Computed values

ωB97X-D3(BJ) run on gas-phase reaction Si(OCH3)3(CH2CH2CH3) + cyclo[CH2SiH2CH2SiH2] → Si(OCH3)2(CH2CH2CH3)(CH2SiH2CH2SiH2OCH3), second reactant: a molecular model of a carbosilane ring of two Si; surface modeled: a low-k organosilicate finished: molar activation entropy from infinitely separated reactants along the singlet reaction path at 1 bar and 298 K = -225.2 J/(mol K), ZPVE term in the enthalpy barrier for the singlet channel with respect to infinitely separated reactants = 10.7 kJ mol⁻¹
harmonic transition-state theory on RPBE//rev-vdW-DF2 run on elementary step CHC(O)CHCCHC* + * → CCHCCHCO* + CH* on Ru(0001) finished: log10 of the forward rate constant in s⁻¹ at 200 °C = 12.9, log10 of the forward rate constant in s⁻¹ at 300 °C = 13.0, log10 of the forward rate constant in s⁻¹ at 400 °C = 13.1, base-10 logarithm of the per-site reverse rate constant in s⁻¹ at 300 °C and unit coverages = 5.1
r²SCAN run on melt-quenched amorphous InGaZnO4 (quench rate 3 K/ps), Ga atom (with a share of the trapped electrons; neighbours O at 1.86, 1.89 and 1.92 Å; nearest metal Zn at 2.69 Å; 1.62 Å from the defect) at an O vacancy (charge 0; the missing O was bonded to 1 Ga and 3 Zn; nearest metals Ga at 1.6 Å, Zn at 1.8 Å, Zn at 1.8 Å, Zn at 3.1 Å and Ga at 3.4 Å) (remark: a learned potential made the glass) finished: sphere-projected s population difference for the same atom (defective minus defect-free) = 0.07
LC-ωPBE-D3(BJ)/SMD//B3LYP-D4 run on the aqueous cleavage of the Ge-O bond of GeH3-OH by H2O2 (keeping its O-O bond), 3 further explicit waters, etchant at 1 mol/L, an alternative to the lowest path found, associative path (remark: this method missed its lab check; rough, as a constrained structure stands in for a saddle) finished: ΔG‡ at 25 °C (maximum rise in G from the reactants or any prior minimum) = 91.7 kJ mol⁻¹